FSG (SiOF) with 7 at.% F (modeled as Si36F8O68), one H2 molecule, at one cell's bottleneck, in a ring of 8 Si and 8 O atoms, centred 1.83 Å from the nearest atom of the undisturbed glass, closest contact H to F 2.09 Å
functional: r2SCAN+rVV10
remark: not checked against measurements; the glass is a bond-switching model
permeation activation energy E_P (maximum along the most favorable pathway through the glass, measured from the free gas): 0.38 eV
diffusion energy barrier ΔE_diff (top of the easiest pathway through the glass, with the lowest-energy site as zero): 0.51 eV
zero-point energy correction to the permeation barrier: 0.10 eV

hydrogenated a-SiCN containing 39 atom % H (Si36N22C28H54 supercell), one HCl molecule, at one cell's bottleneck, centred 0.97 Å from the nearest atom of the undisturbed glass, closest contact H to H 1.86 Å
functional: r2SCAN+rVV10
remark: not checked against measurements; the glass is a bond-switching model; for the intact gas, which may also react with the glass; the gas reacts beyond the saddle; one of the path's saddles is unconfirmed, so the barrier may be too low; the top is approximate, as no saddle converged
permeation activation energy E_P (maximum along the most favorable pathway through the glass, measured from the free gas): 0.66 eV
diffusion energy barrier ΔE_diff (top of the easiest pathway through the glass, with the lowest-energy site as zero): 1.04 eV
zero-point energy correction to the permeation barrier: 0.05 eV

hydrogenated a-SiCN containing 21 atom % H (Si46N32C26H28 supercell), one H2O molecule
functional: r2SCAN on r2SCAN+rVV10 geometries
remark: not checked against measurements; the glass is a bond-switching model; for the intact gas, which may also react with the glass; may be too low, as a cell with no path isn't counted; in some cells a lower path may be missing
median activation energy of permeability for 4 model cells (peak of the lowest-barrier path across the glass, gas-phase reference): 1.15 eV
median of E_TS − E_min for diffusion over 4 cells (TS: highest point of the easiest path through the glass, min: lowest-energy site): 1.67 eV

Si32C16O48H32 model of organosilicate glass (SiCOH) in which one bridge in four is CH2, one N2 molecule, at one cell's bottleneck, in a ring of 8 Si, 2 C and 6 O atoms, centred 1.65 Å from the nearest atom of the undisturbed glass, closest contact N to H 2.45 Å
functional: r2SCAN on r2SCAN+rVV10 geometries
remark: not checked against measurements; the glass is a bond-switching model
permeation activation energy E_P (maximum along the most favorable pathway through the glass, measured from the free gas): 0.78 eV
diffusion energy barrier ΔE_diff (top of the easiest pathway through the glass, with the lowest-energy site as zero): 0.83 eV

densified a-SiO2, one Xe atom, at one cell's bottleneck, in a ring of 8 Si and 8 O atoms, centred 1.76 Å from the nearest atom of the undisturbed glass, closest contact Xe to O 2.69 Å
functional: r2SCAN+rVV10
remark: not checked against measurements; the glass is a bond-switching model
permeation activation energy E_P (maximum along the most favorable pathway through the glass, measured from the free gas): 3.15 eV
diffusion energy barrier ΔE_diff (top of the easiest pathway through the glass, with the lowest-energy site as zero): 3.17 eV
zero-point energy correction to the permeation barrier: 0.02 eV

organosilicate glass (SiCOH) with one methyl group to each Si (modelled as Si22C22O33H66), one triplet O2 molecule, at one cell's bottleneck, centred 1.68 Å from the nearest atom of the undisturbed glass, closest contact O to H 2.18 Å
functional: r2SCAN+rVV10
remark: not checked against measurements; the glass is a bond-switching model; the search can miss sites where the gas takes an electron or reacts; what the saddle joins is unconfirmed; the barrier is only a lower bound for its path; a lower path may be missing; the top is approximate, as no saddle converged
permeation activation energy E_P (maximum along the most favorable pathway through the glass, measured from the free gas): 0.31 eV
diffusion energy barrier ΔE_diff (top of the easiest pathway through the glass, with the lowest-energy site as zero): 0.51 eV
zero-point energy correction to the permeation barrier: 0.03 eV

hydrogenated amorphous carbon (a-C:H, 36 at.% H, C96H54 cell), one H2O molecule, at one cell's bottleneck, in a ring of 26 C atoms, centred 1.39 Å from the nearest atom of the undisturbed glass, closest contact H to H 1.83 Å
functional: rev-vdW-DF2 on r2SCAN+rVV10 geometries
remark: not checked against measurements; the glass is a bond-switching model; for the intact gas, which may also react with the glass
permeation activation energy E_P (maximum along the most favorable pathway through the glass, measured from the free gas): 1.68 eV
diffusion energy barrier ΔE_diff (top of the easiest pathway through the glass, with the lowest-energy site as zero): 2.07 eV

porous organosilicate glass (SiCOH) with two methyl groups to three Si (modelled as Si27C18O45H54), one H2 molecule, at one cell's bottleneck, centred 2.56 Å from the nearest atom of the undisturbed glass, closest contact H to H 2.64 Å
functional: rev-vdW-DF2 on r2SCAN+rVV10 geometries
remark: not checked against measurements; the glass is a bond-switching model
permeation activation energy E_P (maximum along the most favorable pathway through the glass, measured from the free gas): -0.08 eV
diffusion energy barrier ΔE_diff (top of the easiest pathway through the glass, with the lowest-energy site as zero): 0.03 eV

hydrogenated a-Si containing 10 atomic percent hydrogen (represented by H12Si108), one CO2 molecule, at one cell's bottleneck, in a ring of 16 Si atoms, centred 1.52 Å from the nearest atom of the undisturbed glass, closest contact C to H 1.97 Å
functional: r2SCAN on r2SCAN+rVV10 geometries
remark: not checked against measurements; a learned potential made the glass; for the intact gas, which may also react with the glass
permeation activation energy E_P (maximum along the most favorable pathway through the glass, measured from the free gas): 1.79 eV
diffusion energy barrier ΔE_diff (top of the easiest pathway through the glass, with the lowest-energy site as zero): 1.36 eV

Si40O40N18C10H14 model of amorphous SiOCN with 11 at.% hydrogen, one triplet O2 molecule, at one cell's bottleneck, in a ring of 10 Si, 4 C and 6 O atoms, centred 1.34 Å from the nearest atom of the undisturbed glass, closest contact O to H 2.14 Å
functional: r2SCAN+rVV10
remark: not checked against measurements; the glass is a bond-switching model; the search can miss sites where the gas takes an electron or reacts; the barrier is only a lower bound for its path
permeation activation energy E_P (maximum along the most favorable pathway through the glass, measured from the free gas): 0.46 eV
diffusion energy barrier ΔE_diff (top of the easiest pathway through the glass, with the lowest-energy site as zero): 0.79 eV
zero-point energy correction to the permeation barrier: 0.04 eV

vitreous Si4O5N2, one CO molecule, at one cell's bottleneck, in a ring of 7 Si, 1 N and 6 O atoms, centred 2 Å from the nearest atom of the undisturbed glass, closest contact C to N 2.20 Å
functional: PBE0-D3(BJ) on r2SCAN+rVV10 geometries
remark: not checked against measurements; a learned potential made the glass; for the intact gas, which may also react with the glass
permeation activation energy E_P (maximum along the most favorable pathway through the glass, measured from the free gas): 2.42 eV
diffusion energy barrier ΔE_diff (top of the easiest pathway through the glass, with the lowest-energy site as zero): 2.58 eV

sp²-bonded amorphous BN, one H2 molecule
functional: r2SCAN+rVV10
remark: not checked against measurements; the glass is a bond-switching model; for the intact gas, which may also react with the glass; in some cells the gas reacts beyond the saddle
median activation energy of permeability for 5 model cells (peak of the lowest-barrier path across the glass, gas-phase reference): 1.35 eV
ZPE-corrected permeation barrier (highest point on the lowest-barrier path through the glass, relative to the free gas, median of 5 cells): 1.50 eV
median of E_TS − E_min for diffusion over 5 cells (TS: highest point of the easiest path through the glass, min: lowest-energy site): 1.53 eV
ZPE-corrected E_a for diffusion (energy maximum on the lowest-barrier route through the amorphous solid, relative to the deepest site, median of 5 cells): 1.63 eV

low-k organosilicate glass (SiCOH) with a 1:3 CH3:Si ratio (Si30C10O55H30 supercell), one HCl molecule
functional: r2SCAN+rVV10
remark: not checked against measurements; the glass is a bond-switching model; in some cells one of the path's saddles is unconfirmed, so the barrier may be too low, or the top is approximate, as no saddle converged, or what the saddle joins is unconfirmed, or a lower path may be missing
median activation energy of permeability for 5 model cells (peak of the lowest-barrier path across the glass, gas-phase reference): 0.40 eV
ZPE-corrected permeation barrier (highest point on the lowest-barrier path through the glass, relative to the free gas, median of 5 cells): 0.46 eV
median of E_TS − E_min for diffusion over 5 cells (TS: highest point of the easiest path through the glass, min: lowest-energy site): 0.83 eV
ZPE-corrected E_a for diffusion (energy maximum on the lowest-barrier route through the amorphous solid, relative to the deepest site, median of 5 cells): 0.84 eV

amorphous SiO2 with one OH group to six Si (modelled as Si36O75H6), one Xe atom, at one cell's bottleneck, in a ring of 12 Si and 12 O atoms, centred 2.36 Å from the nearest atom of the undisturbed glass, closest contact Xe to O 2.89 Å
functional: PBE0-D3(BJ) on r2SCAN+rVV10 geometries
remark: not checked against measurements; the glass is a bond-switching model
permeation activation energy E_P (maximum along the most favorable pathway through the glass, measured from the free gas): 1.16 eV
diffusion energy barrier ΔE_diff (top of the easiest pathway through the glass, with the lowest-energy site as zero): 1.62 eV

vitreous Ta2O5, one Ar atom, at one cell's bottleneck, centred 1.24 Å from the nearest atom of the undisturbed glass, closest contact Ar to O 2.64 Å
functional: PBE0-D3(BJ) on r2SCAN+rVV10 geometries
remark: not checked against measurements; a learned potential made the glass; bonds of the glass change; one of the path's saddles is unconfirmed, so the barrier may be too low
permeation activation energy E_P (maximum along the most favorable pathway through the glass, measured from the free gas): 4.02 eV
diffusion energy barrier ΔE_diff (top of the easiest pathway through the glass, with the lowest-energy site as zero): 3.31 eV

amorphous Al2O3, one H2O molecule
functional: PBE0-D3(BJ) on r2SCAN+rVV10 geometries
remark: not checked against measurements; a learned potential made the glass; for the intact gas, which may also react with the glass; may be too low, as a cell with no path isn't counted; in some cells the gas reacts beyond the saddle, or a lower path may be missing
barrier to permeation (highest point of the easiest path through the glass, relative to the free gas, median from one cell): 2.04 eV
barrier to diffusion (highest point of the easiest path through the glass, relative to the lowest site, median from one cell): 3.22 eV

borophosphosilicate glass with three B and two P to 14 Si (modelled as Si28B6P4O75), one CO molecule, at one cell's bottleneck, in a ring of 5 Si, 1 B, 1 P and 7 O atoms, centred 2.26 Å from the nearest atom of the undisturbed glass, closest contact C to B 2.58 Å
functional: PBE0-D3(BJ) on r2SCAN+rVV10 geometries
remark: not checked against measurements; the glass is a bond-switching model
permeation activation energy E_P (maximum along the most favorable pathway through the glass, measured from the free gas): 0.73 eV
diffusion energy barrier ΔE_diff (top of the easiest pathway through the glass, with the lowest-energy site as zero): 0.98 eV

amorphous silicon oxycarbide with 9% C and no H (modelled as Si42C10O64), one HCl molecule, at one cell's bottleneck, in a ring of 7 Si and 7 O atoms, centred 2.33 Å from the nearest atom of the undisturbed glass, closest contact H to O 2.19 Å
functional: r2SCAN+rVV10
remark: not checked against measurements; the glass is a bond-switching model; for the intact gas, which may also react with the glass
permeation activation energy E_P (maximum along the most favorable pathway through the glass, measured from the free gas): 1.10 eV
diffusion energy barrier ΔE_diff (top of the easiest pathway through the glass, with the lowest-energy site as zero): 1.58 eV
zero-point energy correction to the permeation barrier: 0.06 eV

amorphous SiN:H containing 20 at.% hydrogen (modeled as Si44N62H26), one NH3 molecule, at one cell's bottleneck, in a ring of 8 Si and 8 N atoms, centred 1.26 Å from the nearest atom of the undisturbed glass, closest contact H to N 1.48 Å
functional: rev-vdW-DF2 on r2SCAN+rVV10 geometries
remark: not checked against measurements; the glass is a bond-switching model; for the intact gas, which may also react with the glass
permeation activation energy E_P (maximum along the most favorable pathway through the glass, measured from the free gas): 1.81 eV
diffusion energy barrier ΔE_diff (top of the easiest pathway through the glass, with the lowest-energy site as zero): 2.88 eV

vitreous InGaZnO4, one H2 molecule, at one cell's bottleneck, in a ring of 1 Ga, 1 In, 2 Zn and 4 O atoms, centred 2 Å from the nearest atom of the undisturbed glass, closest contact H to Zn 1.97 Å
functional: PBE0-D3(BJ) on r2SCAN+rVV10 geometries
remark: not checked against measurements; a learned potential made the glass; bonds of the glass change; for the intact gas, which may also react with the glass
permeation activation energy E_P (maximum along the most favorable pathway through the glass, measured from the free gas): 1.63 eV
diffusion energy barrier ΔE_diff (top of the easiest pathway through the glass, with the lowest-energy site as zero): 1.43 eV

vitreous TiO2, one H2 molecule, at one cell's bottleneck, in a ring of 5 Ti and 5 O atoms, centred 1.67 Å from the nearest atom of the undisturbed glass, closest contact H to O 2.03 Å
functional: r2SCAN+rVV10
remark: not checked against measurements; a learned potential made the glass; for the intact gas, which may also react with the glass
permeation activation energy E_P (maximum along the most favorable pathway through the glass, measured from the free gas): 1.22 eV
diffusion energy barrier ΔE_diff (top of the easiest pathway through the glass, with the lowest-energy site as zero): 1.23 eV
zero-point energy correction to the permeation barrier: 0.18 eV

vitreous Si2N2O, one Ar atom, at one cell's bottleneck, in a ring of 6 Si, 2 N and 4 O atoms, centred 1.97 Å from the nearest atom of the undisturbed glass, closest contact Ar to N 2.38 Å
functional: PBE0-D3(BJ) on r2SCAN+rVV10 geometries
remark: not checked against measurements; a learned potential made the glass
permeation activation energy E_P (maximum along the most favorable pathway through the glass, measured from the free gas): 3.71 eV
diffusion energy barrier ΔE_diff (top of the easiest pathway through the glass, with the lowest-energy site as zero): 3.98 eV

Si28B24N54C8H10 model of amorphous SiBCN with 8 at.% hydrogen, one H2 molecule, at one cell's bottleneck, in a ring of 8 Si, 3 B and 11 N atoms, centred 1.91 Å from the nearest atom of the undisturbed glass, closest contact H to H 1.86 Å
functional: rev-vdW-DF2 on r2SCAN+rVV10 geometries
remark: not checked against measurements; the glass is a bond-switching model; for the intact gas, which may also react with the glass
permeation activation energy E_P (maximum along the most favorable pathway through the glass, measured from the free gas): 0.38 eV
diffusion energy barrier ΔE_diff (top of the easiest pathway through the glass, with the lowest-energy site as zero): 0.58 eV

amorphous SiO_x network with stoichiometry x = 1.75 (represented by Si40O70), one H2 molecule, at one cell's bottleneck, in a ring of 8 Si and 7 O atoms, centred 2.58 Å from the nearest atom of the undisturbed glass, closest contact H to O 2.63 Å
functional: r2SCAN+rVV10
remark: not checked against measurements; the glass is a bond-switching model
permeation activation energy E_P (maximum along the most favorable pathway through the glass, measured from the free gas): 0.10 eV
diffusion energy barrier ΔE_diff (top of the easiest pathway through the glass, with the lowest-energy site as zero): 0.25 eV
zero-point energy correction to the permeation barrier: 0.07 eV

amorphous phosphosilicate with a 1:8 phosphorus-to-silicon atom ratio (represented by Si32P4O74), one H2O molecule, at one cell's bottleneck, in a ring of 6 Si, 1 P and 7 O atoms, centred 2.32 Å from the nearest atom of the undisturbed glass, closest contact H to O 2.05 Å
functional: rev-vdW-DF2 on r2SCAN+rVV10 geometries
remark: not checked against measurements; the glass is a bond-switching model; one of the path's saddles is unconfirmed, so the barrier may be too low
permeation activation energy E_P (maximum along the most favorable pathway through the glass, measured from the free gas): 0.12 eV
diffusion energy barrier ΔE_diff (top of the easiest pathway through the glass, with the lowest-energy site as zero): 0.55 eV

vitreous Ga2O3, one He atom, at one cell's bottleneck, in a ring of 4 Ga and 4 O atoms, centred 1.83 Å from the nearest atom of the undisturbed glass, closest contact He to O 2.00 Å
functional: rev-vdW-DF2 on r2SCAN+rVV10 geometries
remark: not checked against measurements; a learned potential made the glass
permeation activation energy E_P (maximum along the most favorable pathway through the glass, measured from the free gas): 1.46 eV
diffusion energy barrier ΔE_diff (top of the easiest pathway through the glass, with the lowest-energy site as zero): 1.21 eV

vitreous HfSiO4, one Ne atom, at one cell's bottleneck, in a ring of 4 Hf, 2 Si and 6 O atoms, centred 1.99 Å from the nearest atom of the undisturbed glass, closest contact Ne to O 2.41 Å
functional: r2SCAN+rVV10
remark: not checked against measurements; a learned potential made the glass
permeation activation energy E_P (maximum along the most favorable pathway through the glass, measured from the free gas): 0.43 eV
diffusion energy barrier ΔE_diff (top of the easiest pathway through the glass, with the lowest-energy site as zero): 0.60 eV
zero-point energy correction to the permeation barrier: 0.03 eV

vitreous ZrO2, one Ar atom, at one cell's bottleneck, in a ring of 5 Zr and 5 O atoms, centred 1.39 Å from the nearest atom of the undisturbed glass, closest contact Ar to O 2.55 Å
functional: PBE0-D3(BJ) on r2SCAN+rVV10 geometries
remark: not checked against measurements; a learned potential made the glass; bonds of the glass change; a lower path may be missing
permeation activation energy E_P (maximum along the most favorable pathway through the glass, measured from the free gas): 5.55 eV
diffusion energy barrier ΔE_diff (top of the easiest pathway through the glass, with the lowest-energy site as zero): 3.59 eV

Si40C44H60 model of a-SiC:H at 42 at% H, one Ne atom, at one cell's bottleneck, centred 1.37 Å from the nearest atom of the undisturbed glass, closest contact Ne to H 2.03 Å
functional: PBE0-D3(BJ) on r2SCAN+rVV10 geometries
remark: not checked against measurements; the glass is a bond-switching model
permeation activation energy E_P (maximum along the most favorable pathway through the glass, measured from the free gas): 0.42 eV
diffusion energy barrier ΔE_diff (top of the easiest pathway through the glass, with the lowest-energy site as zero): 0.48 eV

amorphous HfAl2O5, one He atom
functional: PBE0-D3(BJ) on r2SCAN+rVV10 geometries
remark: not checked against measurements; a learned potential made the glass
median activation energy of permeability for 5 model cells (peak of the lowest-barrier path across the glass, gas-phase reference): 1.57 eV
median of E_TS − E_min for diffusion over 5 cells (TS: highest point of the easiest path through the glass, min: lowest-energy site): 1.29 eV